{"formula": "trigonal Na4Ti3Mn2O12", "sg": "#147", "xc": "PBE+U", "net magnetic moment [μB per atom]": 0.00}
{"formula": "orthorhombic CsKFe4As4", "sg": "#65", "case": "under uniaxial strain of -2.25% in the [100] direction", "xc": "DFT-PBE", "net magnetic moment [μB per atom]": 0.33}
{"formula": "rhombohedral CoCu3", "sg": "#166", "xc": "RPBE", "net magnetic moment [μB per atom]": 0.40}
{"formula": "rhombohedral Mn3TeO6", "sg": "#148", "case": "(11-20)-plane biaxial strain: -1.5%", "xc": "DFT-r2SCAN", "remark": "not the ground state", "net magnetic moment [μB per atom]": 1.50}
{"formula": "tetragonal Fe2Co3Ga", "sg": "#123", "case": "(100)-plane biaxial strain: -1.5%", "xc": "DFT-PBE", "net magnetic moment [μB per atom]": 1.56}
{"formula": "FeInO2Cl2", "case": "isolated sheet", "xc": "DFT-PBEsol", "net magnetic moment [μB per atom]": 0.79}
{"formula": "orthorhombic Ru7Co", "sg": "#47", "xc": "revPBE", "net magnetic moment [μB per atom]": 0.15}
{"formula": "cubic Mg4VN4", "sg": "#215", "case": "(001)-plane biaxial strain: +2.4%", "xc": "DFT (LDA)", "net magnetic moment [μB per atom]": 0.11}
{"formula": "monoclinic LiCoRe2O8", "sg": "#15", "xc": "DFT-r2SCAN", "net magnetic moment [μB per atom]": 0.17}
{"formula": "RbAg7Co2O6", "sg": "C2/m", "xc": "DFT-r2SCAN", "net magnetic moment [μB per atom]": 0.00}
{"formula": "B2 CoFe", "xc": "DFT-PBEsol", "net magnetic moment [μB per atom]": 2.24, "experiment": "saturation moment per atom = 2.4 μB (nearly complete atomic order)"}
{"formula": "Hf3Cr2Ga6", "sg": "Pmmn", "xc": "DFT-PBE", "net magnetic moment [μB per atom]": 0.00}
{"formula": "tetragonal MnCo7", "sg": "#123", "case": "(001)-plane biaxial strain: -2.4%", "xc": "DFT-PBE", "net magnetic moment [μB per atom]": 1.32}
{"formula": "Hf3Co3GeSi2", "sg": "P-62m", "xc": "DFT-PBE", "net magnetic moment [μB per atom]": 0.08}
{"formula": "tetragonal Zr2FeB2", "sg": "#127", "xc": "DFT-PBE", "net magnetic moment [μB per atom]": 0.06}
{"formula": "NiFe2", "sg": "Fm-3m", "xc": "DFT-PBE", "net magnetic moment [μB per atom]": 2.16}